Compound	System	Functional	Remark	Initial-state chemical shift of the Zn 1s binding energy from its mean in the defect-free film [eV]	Zn 1s BE shift (initial state only, same atom, defective minus pristine) [eV]
amorphous InGaZnO4	Zn atom (bonded to 4 O; 3.64 Å from the defect) at interstitial H (charge -1; as a hydroxyl; nearest metals In at 2.5 Å, Ga at 2.6 Å, Ga at 2.7 Å, In at 2.8 Å and Ga at 2.9 Å)	r2SCAN	not checked against measurements; a learned potential made the glass; metals trap two of the electrons, and in HSE06 such forms are almost never as stable as charge +1; without the cell's charged background, about 0.2 eV higher per unit of positive charge; with the core hole its sign may differ	-0.27	-0.06